1. Al$_{2}$NP (R3m), neutral V$_\text{N}$ defect, 28 atoms per supercell: DFT (PBEsol) (remark: doubtful: the moment doesn't fit the electron count, so bands are partly filled on this k-mesh) total spin moment m$_{s}$ of the cell 0.778 μ_B, highest spin magnetic moment among all atomic sites 0.031 μ_B
2. FeIrMn$_{2}$ (Fm$\bar{3}$m), neutral Ir$_\text{Mn}$ defect, 32 atoms per supercell: DFT (PBE) (remark: doubtful) total spin moment m$_{s}$ of the cell 57.54 μ_B